- La2AuCu (P4/mmm): r²SCAN+SOC density of states within about 0.2 eV of the Fermi level 0.808 states/eV per atom, mean Fermi velocity 4.566 10⁵ m/s
- La2AgC (R-3m), lattice fixed to that of Y2AgC: mBEEF calculated band gap 0.00 eV